Cs2CuAuCl2Br4 [I4/mmm], (100) surface plane, t_film = 14.9 Å by PET-MAD-S 1.6+D3(BJ) (machine-learned potential) => surface energy 0.26 J/m2